Calculated properties

thermal ALD of TiN on N/Ti-terminated TiN(100) from Ti(CH3)2Cp2, then (CH3)2NNH2 (doses: 10 Pa for 2 s then 100 Pa for 10 s, with 5 s purges) was studied in a mean-field microkinetic model on rev-vdW-DF2 (worse than guessing on published processes) (remark: this model missed its lab check; the model lacks some of a nitride's states, so a lack of growth may be false; the model has no sink for the precursor's carbon, so any that stays limits growth; self-limited growth), where its net N growth per cycle (300 °C) equals 0.64 atoms/nm², its net Ti growth per cycle (300 °C) equals 0.64 atoms/nm², its net N growth per cycle (400 °C) equals 2.3 atoms/nm² and its net Ti growth per cycle (400 °C) equals 2.3 atoms/nm².